| Crystal | System | Functional | Remark | Result |
|---|---|---|---|---|
| aqueous species Ru(NH2OH)2(OH)(H2O)3²⁺ | octahedral, doublet, ligand bound by 2 amine N, protonated at O on N ×2; ligand, in any protonation state: hydroxylamine | B3LYP-D4/C-PCM with no outer waters | - | shortest bond length from Ru to the ligand's amine N 2.065 Å; longest bond length from Ru to the ligand's amine N 2.071 Å; bond distance between ruthenium and the hydroxyl oxygen 1.931 angstrom; min. Ru–water bond length 2.100 angstrom; longest Ru–O(H2O) bond 2.144 angstrom |
| CF4 adsorbed on TiN(111), with a full layer of NH in the places of the next N | coverage 1.08 per nm², intact | vdW-DF2 | not checked against measurements; an idealized termination | adsorbate binding energy Eb (more negative = stronger binding) -0.19 eV |
| monoclinic hafnium oxide | complex of F at the O position and an O vacancy defect, charge -2, spin 1/2, on the O site with 4 Hf at a mean 2.20 Å and the O site with 3 Hf at a mean 2.08 Å, about C1 symmetry, nucleus: O with 4 Hf at 2.10 to 2.26 Å, 2.2 Å from the atom with the most spin | PBEsol on HSE06 geometries | - | isotropic ¹⁷O HFCC -0.92 MHz; anisotropic ¹⁷O hyperfine coupling constant b (A∥ = a + 2b) -2.47 MHz; ¹⁷O quadrupole coupling constant -0.93 MHz; net spin within the atom's Voronoi cell 0.041 electrons |
| AlH(N(CH3)3) adsorbed on Rh(111) | - | rev-vdW-DF2 | - | smallest bond length between Al of the adsorbate and Rh of the surface 2.36 angstrom; smallest bond length between H of the adsorbate and Rh of the surface 1.64 angstrom; d_Al–N of the adsorbed species 2.00 angstrom; d_C–N of the adsorbed species 1.49 angstrom; d_Al–H of the adsorbed species 1.99 angstrom |